Computed values

r2SCAN gives a C atom occupying an O lattice site complexed with a N atom occupying an O lattice site in baddeleyite (ZrO2) (charge +2, at a 3-fold site of O, C1 symmetry, local vibrational mode: the only one, mainly a stretch of N-C) (remark: its lab check passed, but had no case like this) a harmonic vibrational frequency of 1741 1/cm, a harmonic vibrational frequency with the defect's ¹⁴N replaced by ¹⁵N of 1714 1/cm and a harmonic vibrational wavenumber after ¹²C → ¹³C isotopic substitution of the defect's C of 1704 1/cm.
PBEsol ΔSCF on r²SCAN+rVV10 geometries predicts that a C atom (in CH3AlCl; bonded to 3 H and Al) of the adsorbed product of the step O-H* + AlMe2Cl → O-AlMeCl* + CH4 on amorphous Ta2O5 surface with OH at an areal density of 4.7 nm⁻² (areal coverage of 0.79 per square nanometer) (remark: its lab check passed, but had no case like this; one small patch, and a learned potential made the glass; the surface is metastable, as it has a lower form; the product may have lower forms) has a C 1s binding energy (referenced to the vacuum level of the adsorbate-free surface, calibrated to one measured line) of 287.68 eV.
optB88-vdW//rev-vdW-DF2 gives N2 on the Rh(111) surface at a hexafluoroacetylacetonate precoverage of 1.3 nm⁻² (1.57 nm² cell, hfac: hexafluoroacetylacetonate) (remark: the same calculation in rev-vdW-DF2 missed its lab check on clean surfaces) an adsorption energy ΔE_ads (exothermic negative) of -0.72 eV.
HSE06-D3(BJ)//r²SCAN+rVV10 predicts that the etch step (*Ge)SiH2F → *GeH + SiHF(g) (SiHF leaving) on H/Ge(111) at a coverage of one H on every top-layer Ge atom (simulation cell of 1.25 nm²) (remark: r2SCAN+rVV10 missed its lab check on barriers; the products lie above the transition state; the saddle covers only part of the step) has an energy barrier of 2.05 eV and an overall barrier height (greatest energy of any state above any preceding one, desorption steps included) of 2.70 eV.
HISS gives an As-vacancy defect close to the Al2O3-on-GaAs(001) interface (GaAs termination: Ga) (1.7 Å below interface 1 on the GaAs side, top Al2O3/cation-terminated GaAs(001) interface) (remark: one site in one model; a metastable level in HSE06; the defect moves or rebonds away from this site; includes a wider rearrangement of the stack; the same calculation in HSE06 missed its lab check) an Et − Ev (0/-1), GaAs of 1.13 eV.
DD-PBE0 gives interstitial O in amorphous InGaZnO4 (at a site where it rests at charge 0 as a peroxide ion, with O bonded to Ga at 1.86 Å, and O bonded to Zn at 2.01 Å, In at 2.15 Å, Fermi level at the conduction band minimum, against ½O2) (remark: a learned potential made the glass; not checked against measurements, and a related check on crystals missed; one site in one model; includes a lasting rearrangement of the glass) a formation energy of the defect in the -2 charge state of -2.26 eV.
DD-PBE0 on HSE06 geometries gives a Mn atom occupying an In lattice site in InP (charge -1, spin 5/2, about Td symmetry, nucleus: In with 4 P at 2.55 to 2.56 Å, 8.35 Å from the atom with the most spin, mean of 12 alike) a Voronoi spin population of the atom of 0.001 electrons.
r2SCAN predicts that an O atom (bonded to 1 In, 2 Ga and 1 Zn; 2.51 Å from the defect) at an O vacancy holding two H (charge 0; as two H on metals; the missing O was bonded to 1 In, 1 Ga and 1 Zn; nearest metals Zn at 2.1 Å, Ga at 2.2 Å, In at 2.6 Å, Ga at 2.8 Å and Zn at 3.1 Å) in amorphous phase of In-Ga-Zn-O with 1:4:1 cation stoichiometry (remark: not checked against measurements; a learned potential made the glass; with the core hole its sign may differ) has an O 1s XPS binding energy shift (initial-state approximation) referenced to the mean of all O sites in the defect-free film of -0.07 eV and a ΔEB(O 1s, initial state) with respect to the same site in the defect-free cell of -0.03 eV.
RPBE//rev-vdW-DF2 gives Al(N(CH3)2)(EtCp)(ads) → Al(N(CH3)2)(ads) + EtCp(ads) on NiAl(110) (mixed Al/Ni termination) (remark: no saddle was found on the path) an activation energy along the proposed path, from the adsorbed reactant of 0.97 eV.
r²SCAN ΔSCF on HSE06 geometries predicts that an O atom (bonded to 1 H at 0.97 Å and 2 Ga at 1.83 to 1.99 Å; bonded to the added H; 3.1 Å into the amorphous InGa3Zn2O8 from the interface) at Sn on Ga's site with added H (charge +2; 2.3 Å into the amorphous InGa3Zn2O8 from the interface) in a stack of amorphous InGa3Zn2O8 with an amorphous HfO2 overlayer (remark: atoms' shifts narrowly missed their lab check; one small model of the interface; includes a wider rearrangement of the stack; atoms move off their sites) has a defect-induced shift in the O 1s binding energy of the same atom of 1.57 eV.
r2SCAN predicts that Ru substituting for Mo at the coincidence interface of tetragonal MoSi2(110) with Ti-terminated TiN(111) (one solute atom per 0.71 nm², matched at 4:9 surface cells, rotated by 0.1°, TiN strained by 0.9% and 0.6%) (remark: this method missed its lab check; an idealized interface, with no sites tried inside the TiN; the conductor would break within itself first) has a Δ(2γ_int) per solute atom in the Rice-Wang model, solute on the MoSi2 fracture surface (negative = embrittling) of -0.83 eV and a change in ideal work of separation per unit area on solute segregation, solute remaining on the MoSi2 surface of -0.19 J/m2.
r²SCAN+rVV10 gives an F atom (bonded to Hf of the surface; F-surface Hf 1.90 Å) of reacted NF3 (split into NO (with O from the slab, with no bond to the surface) and 3 × F (on Hf)) on fluorine-terminated m-HfO2(001) with a bridging F density of 7.6 nm⁻² (areal coverage of 0.95 per square nanometer) (remark: one of several forms of this termination; the surface is metastable, as it has a lower form; other products may be lower) a vertical distance above the highest heavy atom of the adsorbate-free surface of 0.8 Å.